monoclinic YNiZn3 (space group P2_1/m, no. 11) / r2SCAN / states at the Fermi level per eV per atom of its element (Y 4d) 1.20 / states at the Fermi level per eV per atom of its element (Ni 3d) 0.60 / states at the Fermi level per eV per atom of its element (Zn 3d) 0.013